DFT results

With r²SCAN+rVV10, we obtain for beta-NaFeO2-type cadmium germanium nitride a shear modulus of 75 GPa and a Young's modulus of 195 GPa.